| formula | space group | theory | γ_surf [J m-2] |
|---|---|---|---|
| tetragonal ordered Cd₀.₂₅Zn₀.₇₅Se (102) | I4̄2m | r2SCAN+rVV10 | 0.52 |